Simulation summary

We ran DFT-r2SCAN on gold aluminum selenide (AuAlSe2) [I-42d, #122] and found that its lowest zone-center optical phonon frequency (negative if imaginary) is -29.20 1/cm.

When barium calcium iridium oxide (Ba3CaIr2O8) [P-3m1, #164] is calculated with MACE-MPA-0 (machine-learned potential), the lowest zone-center optical phonon frequency (negative if imaginary) is -128.3 1/cm.

We ran MACE-MPA-0 (machine-learned potential) on the Zr-Mn-Ni compound ZrMnNi6 [P4/mmm, #123] and found that its lowest zone-center optical phonon frequency (negative if imaginary) is 126.3 1/cm.

We ran SevenNet-0 (machine-learned potential) on the Ta-Ti-Ru compound TaTiRu10 [Pmmm, #47] and found that its lowest zone-center optical phonon frequency (negative if imaginary) is -66.28 1/cm.

When scandium indium carbide (ScIn3C3) [P63/mmc, #194] (fixed ScGa3C3 cell) is calculated with DFT-r2SCAN, the lowest zone-center optical phonon frequency (negative if imaginary) is -40.32 1/cm.

We ran DFT-PBEsol on the Mo-Al compound MoAl2 [P6422, #181] and found that its lowest zone-center optical phonon frequency (negative if imaginary) is -119.0 1/cm.

When manganese indium fluoride (MnInF6) [R-3m, #166] is calculated with DFT-PBEsol, the lowest zone-center optical phonon frequency (negative if imaginary) is -80.64 1/cm.

When the Nb-Cr-Ni compound Nb6Cr5Ni [Immm, #71] is calculated with SevenNet-0 (machine-learned potential), the lowest zone-center optical phonon frequency (negative if imaginary) is 90.79 1/cm.

When the Cd-Zn-Ga compound Cd2Zn3Ga3 [R32, #155] is calculated with PET-OMAD-S (machine-learned potential), the lowest zone-center optical phonon frequency (negative if imaginary) is 34.05 1/cm.

When the Fe-Al compound Fe2Al [P-3m1, #164] is calculated with DFT-PBEsol, the lowest zone-center optical phonon frequency (negative if imaginary) is 196.3 1/cm.

When the Ti-Mo-Al compound Ti4Mo5Al [P4/mmm, #123] is calculated with PET-OMat-S (machine-learned potential), the lowest zone-center optical phonon frequency (negative if imaginary) is 37.49 1/cm.

When barium strontium tungsten selenide (Ba2SrWSe6) [C2/m, #12] is calculated with PET-MAD-S 1.6 (machine-learned potential), the lowest zone-center optical phonon frequency (negative if imaginary) is -49.84 1/cm.

When PbRh2S6 [P-31m] is calculated with SevenNet-l3i5 (machine-learned potential) (remark: doubtful: it relaxed to a cell whose proportions differ from the given one's by over 8%), the lowest zone-center optical phonon frequency (negative if imaginary) is -78.06 1/cm.

We ran rVV10 on CClN [Pmmn, #59] (under 1.5 GPa) and found that its lowest zone-center optical phonon frequency (negative if imaginary) is 87.75 1/cm.

We ran DFT-PBEsol on hafnium rhodium carbide (Hf2Rh6C) [Fm-3m, #225] and found that its lowest zone-center optical phonon frequency (negative if imaginary) is 97.73 1/cm.

When LaGaH4F2 [I4/mmm, #139] is calculated with SevenNet-0 (machine-learned potential), the lowest zone-center optical phonon frequency (negative if imaginary) is -108.7 1/cm.